DFT results

formula; case; theory; result
CNC on Ni(111); -; rev-vdW-DF2; "shortest bond from adsorbate C to surface Ni 1.85 Å; shortest bond from adsorbate N to surface Ni 2.13 Å; C-N bond length within the adsorbate 1.35 Å"
SiI2CH2CHCH2 adsorbed on Ni-terminated δ-Ni2Si(100) (axes b < a < c); -; rev-vdW-DF2; "shortest bond from adsorbate C to surface Ni 2.04 Å; shortest bond from adsorbate Si to surface Ni 2.26 Å; shortest bond from adsorbate Si to surface Si 2.85 Å; shortest bond from adsorbate I to surface Ni 2.52 Å; longest C-C bond length within the adsorbate 1.51 Å; C-Si bond length within the adsorbate 1.92 Å"
atomic C adsorbed on Al/Ni-terminated NiAl(110) precovered with 4.3 CO per nm²; 0.94 nm² cell; rev-vdW-DF2; "shortest bond from adsorbate C to surface Ni 1.82 Å; shortest bond from adsorbate C to surface Al 2.02 Å"